Calculated properties

Mo3SeF24 in Fm-3m; r²SCAN+D3; ρ_calc: 2.73 g/cm3
BiSbTe3 in P2/m; r²SCAN+rVV10; ρ_calc: 6.97 g/cm3; decomposition energy (negative if stable): 0 meV/atom; cohesive energy of the solid: 2.77 eV atom⁻¹